Crystal; System; Theory; Atomic spin population (Voronoi partitioning) [electrons]
4H-silicon carbide; W replacing Si (W_{Si}), 4H polytype, charge +1, spin 1/2, on the quasi-cubic site of Si, about Cs symmetry, nucleus: W with 4 C at 1.98 to 2.01 Å, part of the defect and with the most spin; PBEsol on HSE06 geometries; 0.614